When the S_O–S_O complex in wurtzite zinc(II) oxide (charge +1, spin 1/2, about Cs symmetry, nucleus: Zn with 3 O at 1.94 to 1.95 Å and 1 S at 2.28 Å, 2.28 Å from the atom with the most spin, mean of 2 alike) is calculated with r²SCAN on HSE06 geometries (remark: this charge is never the stable one; the isotropic part lacks core polarization), the isotropic ⁶⁷Zn hyperfine coupling a is -7.26 MHz and the axial ⁶⁷Zn hyperfine coupling b (A∥ = a + 2b) is -0.86 MHz.